Simulation summary

crystal  space group  functional  remark  theoretical lowest unoccupied minus highest occupied band energy on the Brillouin-zone sampling grid (can exceed the band gap, 0 if smaller than 0.1 eV) [eV]
orthorhombic CrIn2O3  Pnma  PBE+U  -  0.00
hexagonal Co6TbSi6  P6/mmm  GGA-PBE  4f levels left out  0.00
hexagonal Ni3Sr2Ba2F14  P-62m  r²SCAN  -  2.76
trigonal V2Ca3SrO9  P-3m1  r²SCAN  -  1.70
trigonal Ni2Cu3MnO6  P-3m1  r²SCAN  -  0.00
monoclinic Ga2FeMn5O12  Cm  PBE+U  -  0.00
triclinic Mo2VNa2O8  P-1  r²SCAN  -  0.78
CoSi3P3  P21  GGA-PBE  -  1.23